Crystal & Symmetry & Functional & Remark & Result \\
\hline
V3Sb2O8 & P21/c & DFT (r2SCAN) & - & calculated Eg sampled on the k-grid (possibly larger than the full-zone gap, set to 0 when less than 0.1 eV) 0.55 eV \\
spinel ZnGa2O4 & Fd-3m & DFT-PBE & - & calculated minimum direct energy gap 2.726 eV \\
HfZr2N3 & P-3m1 & PET-MAD-S 1.6 (machine-learned potential) & without LO-TO splitting & highest Γ-point phonon frequency 501 cm-1 \\
rhombohedral LiSbTe2 & R-3m & DFT-PBEsol & - & wavenumber of the lowest-lying optical phonon at the Brillouin zone centre (negative if imaginary) 66.83 cm-1 \\